DFT results

1. zinc-blende GaAs (F-43m), interstitial Ta, charge +2, spin 3/2, about Td symmetry, nucleus: As with 4 Ga at 2.37 to 2.47 Å, 5.05 Å from the atom with the most spin, mean of 4 alike: r²SCAN on HSE06 geometries (remark: the isotropic part lacks core polarization; in a test radical the isotropic part was over 25% off the all-electron value) isotropic ⁷⁵As hyperfine coupling a 12.0 MHz, axial ⁷⁵As hyperfine coupling b (A∥ = a + 2b) 0.26 MHz